Formula	Symmetry	System	Method	Remark	ΔE_sub [eV]
Ga5Al3P8	Cm	N substituting for P (site 4 of 8), 1 in 16	DFT-LDA	doubtful: it includes the strain energy of another functional's geometry	0.26
ordered Hf0.5Zr0.5Ga3	P4/mmm, tetragonal	Al incorporated on the Ga sublattice (Al(Ga)) (next to 8 Ga and 4 Hf), substituted fraction x = 1/24	BEEF-vdW	doubtful: it includes the strain energy of another functional's geometry	-0.05
Ru5Rh2Al7	P2/m	Sn substituting for Al (site 3 of 4), 1 in 14	GGA-PBEsol	-	1.15
Co4Mn3Si	I4/mmm, tetragonal	As incorporated on the Si sublattice (As(Si)), substituted fraction x = 1/4	DFT-LDA	doubtful: it includes the strain energy of another functional's geometry	1.23
Nb3Ta2CN4	P-6m2, hexagonal	vanadium incorporated on the Nb sublattice (site 2 of 2), substituted fraction x = 1/12	HSE	-	0.45
AlGa2La4	R-3m, rhombohedral	Sn incorporated on the Ga sublattice (Sn(Ga)), substituted fraction x = 1/8	r2SCAN+rVV10	-	-0.52
famatinite Cu3SbS4	I-42m	Ag substituting for Sb, 1 in 4	MACE-MPA-0 (machine-learned potential)	-	1.04
Pb3MgS2Se2	R3m, rhombohedral	Sb incorporated on the Pb sublattice (Sb(Pb)) (next to 6 S), substituted fraction x = 1/12	r²SCAN	-	1.86
AgPd4La2Sb3	C222, orthorhombic	As incorporated on the Sb sublattice (As(Sb)) (5-fold site), substituted fraction x = 1/9	GGA-PBEsol	-	-0.14
wurtzite-stannite ZnCu2GeS4	Pmn21, orthorhombic	P incorporated on the S sublattice (P(S)) (site 1 of 3), substituted fraction x = 1/16	SOGGA11	doubtful: it includes the strain energy of another functional's geometry	0.78
LaRh2NiB	P2/m	Co substituting for Ni, 1 in 6	PET-OMat-S (machine-learned potential)	-	0.41
InZnScMg	F-43m, cubic	Ag incorporated on the Mg sublattice (Ag(Mg)), substituted fraction x = 1/8	GGA-PBEsol	-	0.04